When the production of OAc⁻ plus Al(OAc) by dissociative attachment of a free electron to vapor-phase Al(OAc)2 is calculated with CCSD(T)//ωB97X-D3(BJ) (remark: not checked against measurements), the E_th (thermochemical, 0 K) is 0.67 eV.
We ran HSE06 (relaxed in HSE06) on Cl on O's site in amorphous In-Ga-Zn oxide (In:Ga:Zn = 3:2:1) (at an O site originally bonded to Ga at 1.89 Å, Zn at 1.94 Å, In at 2.18 Å, In at 2.49 Å) (remark: a learned potential made the glass; not checked against measurements; one site in one model) and found that its transition level ε(-1/+1) measured down from the CBM is -1.25 eV.
We ran LAK on r²SCAN+rVV10 geometries on Ta-doped 2H-MoSe2 (P63/mmc) with 2% of Mo sites substituted (3.2×10²⁰ cm⁻³) (periodically doped bulk layered solid, neutral dopants, cell held at the pristine r2SCAN+rVV10 size and shape, no spin-orbit interaction) (remark: not checked against measurements) and found that its E_V − E_F (undoped host with the same number of holes in jellium) is 0.182 eV.
We ran ωB97X-D3(BJ) on gaseous Zr(OMe)4(NH3)⁺ (doublet, cation of: amminetetramethoxozirconium) and found that its maximum spin population on one MeO ligand (Hirshfeld) is 0.95 and its Hirshfeld spin population of the ammine ligand is 0.00.
When the gas-phase dissociative ionization e⁻ + iPrCpH → C5H5 (SMILES [C]1=CC=CC1) + iPr⁺ + 2 e⁻ (parent molecule: 1-isopropylcyclopentadiene) is calculated with r²SCAN-D4//ωB97X-D3(BJ), the E_th (thermochemical, 0 K) is 11.47 eV.
When Os_W in free-standing monolayer 2H-WSe2 is calculated with r²SCAN+rVV10 (remark: such values missed their lab check), the transition level ε(+1/+2) measured from the VBM is -0.21 eV, the transition level ε(+1/+2) measured down from the CBM is 1.91 eV, the absolute (+2/+1) transition level (vacuum level = 0) is -5.55 eV, the transition level ε(0/+1) measured from the VBM is 0.57 eV, the transition level ε(0/+1) measured down from the CBM is 1.13 eV and the absolute (+1/0) transition level (vacuum level = 0) is -4.77 eV.
When an In atom (bonded to 4 O; 3.29 Å from the defect) at an O vacancy (charge +2; the missing O was bonded to 3 In and 1 Zn; nearest metals In at 2.2 Å, In at 2.4 Å, In at 2.8 Å, In at 3.3 Å and Zn at 3.5 Å) in a-InGaZnO4 (low density, 5.53 g/cc) is calculated with HSE06 on r²SCAN geometries (remark: such values missed their lab check, which had only other elements; a learned potential made the glass; includes a lasting rearrangement of the glass), the QCC C_Q for In-115 is 304 MHz.
When the NO* adlayer on Sc–Si-terminated ScSi(010) (axis lengths c < a < b) (surface cell area 1.16 nm²) is calculated with RPBE//rev-vdW-DF2 (remark: not checked against measurements; the surface itself rearranges; at best metastable in rev-vdW-DF2; the program warned about an electronic state; may be far too high, as forms that rebuild the surface were set aside), the ΔE_ads per adsorbate (mean, 8.6 nm^-2, negative = exothermic) is -2.43 eV.
When C15 Be2Cu (r2SCAN lattice parameters and atomic positions) is calculated with HSE06 + Boltzmann transport with a constant relaxation time (remark: the same calculation in r2SCAN missed its lab check on Hall coefficients for a constant mean free path; the mean Hall coefficient's sign depends on the scattering that is assumed), the low-field Hall coefficient R_0 at T = 295 K is -0.601 ×10⁻¹⁰ m³/C.
We ran transition-state theory on rev-vdW-DF2//r²SCAN+rVV10 on (1-ethyl-1,4-cyclohexadiene)(ethylbenzene)ruthenium adsorbed on Si(100) (2×1) reconstructed surface with every dimer atom capped by one H (at a gas pressure of 10 Pa, in a 1.18 nm² simulation cell) (remark: not checked against measurements) and found that its log10(θ) at adsorption-desorption equilibrium for the intact molecule, 250 °C, reactions ignored is -9.3.
We ran PBEsol ΔSCF on r²SCAN+rVV10 geometries on a C atom (bonded to O and 2 C, and to Co of the surface) of intact adsorbed hexafluoroacetylacetone (enol) on pristine CoSi2(111) terminated by a complete Si–Co–Si triple layer (coverage = 0.91/nm2) (remark: its lab check passed, but had no case like this) and found that its C 1s core-level binding energy (CLBE, Fermi-level reference, aligned to one measured peak) is 285.91 eV.
We ran r²SCAN on HSE06 geometries on Ge replacing Hf in ordered Hf0.5Zr0.5O2 (Pc, #7) (polar orthorhombic phase, alternating Hf/Zr (001) layers, charge state -1, S = 1/2, approximately C1 symmetry) (remark: this charge is never the stable one) and found that its spin population summed over all Ge atoms is 0.46 electrons, its spin population summed over all Hf atoms is 0.02 electrons, its spin population summed over all O atoms is 0.48 electrons and its spin population summed over all Zr atoms is 0.04 electrons.
We ran HSE06 on Ge on Ga's site next to interstitial H in wurtzite GaN (P63mc) (net spin 1 μB at charge +1 and 0 μB at charge 0, in a metastable form at charge +1) (remark: one charge is never the lowest (negative U); the pair isn't bound at some charges; such barriers missed their lab check, and real ones can be far lower) and found that its ΔE_b for electron capture, q = +1 (classical, from potential energy curves along the configuration coordinate) is 0.11 eV, its Marcus electron-capture barrier, q = +1 is 0.14 eV, its classical hole trapping barrier from configuration-coordinate potential energy curves, defect charge 0 before capture is 0.04 eV and its Marcus barrier height for hole trapping at the defect with charge 0 is 0.01 eV.
We ran optB88-vdW//rev-vdW-DF2 on dissociation of adsorbed Al(CH3CH(CH2)CH3) into adsorbed Al and adsorbed CH3CH(CH2)CH3 on Al/Rh-terminated RhAl(110) (remark: this method puts whole depositions too far uphill) and found that its reaction energy at infinite separation of the adsorbed species is 0.89 eV.
We ran rev-vdW-DF2//r²SCAN+rVV10 on the etch step *AgBr + *Br → AgBr2(g) (the Ag is an adatom, and takes Br from the terrace) on Ag(111) with a terrace Br coverage of 0.9 nm⁻² (1.15 nm² surface cell) (remark: not checked against measurements; its electronic state is in doubt; the open-shell product is less sure) and found that its E_rxn to the isolated products is 3.07 eV, its desorption energy (E_des) of the gas-phase product is 3.07 eV and its desorption energy of the gas-phase product from its most stable adsorbed configuration found is 3.20 eV.
We ran scalar-relativistic MP2 on a pair of neutral F and La atoms in vacuum (zero of energy at infinitely separated atoms, lowest electronic state obtained) (remark: not checked against measurements) and found that its V(r = 0.6 Å) is 551.1 eV, its V(r = 0.7 Å) is 336.7 eV, its V(r = 0.8 Å) is 200.6 eV, its V(r = 0.9 Å) is 116.9 eV, its V(r = 1 Å) is 67.40 eV and its V(r = 1.1 Å) is 38.25 eV.
We ran PBEsol ΔSCF on r²SCAN+rVV10 geometries on a Si atom (in C6H14NSi; bonded to N, and to 3 Rh of the surface) of reacted SiH3(NiPr2) (split into C6H14NSi (on Rh) and 3 × H (on Rh)) on clean Rh(111) surface (coverage = 1.01/nm2) (remark: not checked against measurements; other products may be lower) and found that its Si 2p3/2 binding energy shift relative to Si bonded to 3 H and N in gas-phase SiH3(NiPr2), with the work function of the adsorbate-free surface added is -1.65 eV.
We ran DD-r²SCAN on B in an interstitial position in monoclinic HfO2 (total magnetic moment 1 μB for q = -2 and 0 μB for q = -3, metastable configuration at q = -2) (remark: one charge is never the lowest (negative U); the host also self-traps holes; such values missed their lab check) and found that its emission FWHM at 0 K for hole capture in charge state -3 is 0.48 eV.
We ran HISS + transition-state theory with a kT/h prefactor on V_O near the a-La2O3/a-SiO2 interface (0.5 Å into the amorphous La2O3 from interface 1, total charge +2, reaction: H in the O vacancy + H on a nearby anion → the vacancy + H2) (remark: one path at one site in one model; more than one step, with one saddle converged; not checked against measurements) and found that its log10 of the ZPE-corrected forward rate constant in s⁻¹ at 125 °C is -33.4 and its log10 of the ZPE-corrected forward rate constant in s⁻¹ at 400 °C is -14.3.
When Pd(111) with H at the transition state for inward diffusion (1.7 H/nm², most stable surface site ↔ most stable subsurface site within the top 2.15 Å) is calculated with rev-vdW-DF2, the Δr_max (host atoms) is 0.11 angstrom and the lattice distortion energy of the host is 0.13 eV.
We ran ωB97M-V/SMD//B3LYP-D4 on OH⁻-induced splitting of Al(OH)F(H2O)-OAl(OH)2(H2O) (Al2O3 model cluster) at its Al–O bond under aqueous conditions (extra explicit H2O: 3, etchant: 1 mol/L, reaction type: hydrolysis) (remark: this method missed its lab check; includes the metal's uptake of water; the metal may hold too few waters; forms with a further bridge, which can be much lower, were left out) and found that its Gibbs free energy of the reactant complex relative to the separated reactants at 25 °C is -67.8 kJ mol⁻¹, its transition-state Gibbs energy with respect to the separated reactants (Al–O scission, 25 °C) is -36.8 kJ mol⁻¹ and its free energy of the product complex with respect to the isolated reactants at 25 °C is -53.8 kJ mol⁻¹.
We ran rev-vdW-DF2//r²SCAN+rVV10 on the reaction SiH2* → SiH* + H* (decomposition of an adsorbed fragment; the group's H moves to a surface Si atom that is two bonds from its site) bridging the two atoms of one dimer (Si and Si) on otherwise clean Si(001)-2×1, with one C atom in the nearest like top site that isn't bonded to the site (2.36 nm² cell) (remark: not checked against measurements; the path was followed in a higher electronic state) and found that its net energy change on reaction, ΔE is 0.16 eV.
We ran r²SCAN+rVV10 on a 2-atom Mn cluster on TiN(111) terminated by a complete NH layer at the positions of the next N layer (lowest-lying isomer found, unreacted with the support) (remark: this method missed its lab check; an idealized termination) and found that its E_b = [n E_adatom/slab − E_cluster/slab − (n − 1) E_slab]/n is 0.08 eV, its adatom detachment energy (one atom, final state an isolated adatom) is 0.17 eV and its binding energy per atom relative to free atoms (positive = bound) is 2.37 eV.
When Ca/Si co-substituted wurtzite AlN with cation-site fractions of 8.33% Ca and 8.33% Si ((0001)-oriented film at 0% biaxial strain, single Al40Ca4Si4N48 special quasirandom structure, monodomain) is calculated with r²SCAN+rVV10, the clamped-ion e33 is -0.44 C m⁻², the ion-relaxation contribution to e33 is 1.96 C m⁻² and the frozen-ion elastic constant C33 is 450 GPa.